First-principles data

PtAg2Cu3 (Pmmm) / SevenNet-0 (machine-learned potential) / formation energy 0.08 eV/atom
ordered Ba0.5Ca0.5ZnSn (P-3m1) / DFT-r2SCAN (remark: doubtful: it includes the strain energy of another functional's geometry) / formation energy -0.58 eV/atom
niobium molybdenum germanide (Nb6Mo5Ge) (Immm) / DFT-r2SCAN / formation energy -0.16 eV/atom
zinc tin arsenide (Zn2SnAs3) (Cc) / DFT (LDA) (remark: doubtful: it includes the strain energy of another functional's geometry) / formation energy -0.08 eV/atom